[r²SCAN with spin–orbit coupling] NbSbO4 (Pna21, orthorhombic): hole-band spin splitting = 5 meV, spin splitting ΔCB = 39 meV, spin-splitting coefficient α for conduction electrons = 0.09 eV Å
[r²SCAN with spin–orbit coupling] Ag2ScAlSe4 (Pmn21, orthorhombic): hole-band spin splitting = 5 meV, spin splitting ΔCB = 0.00 meV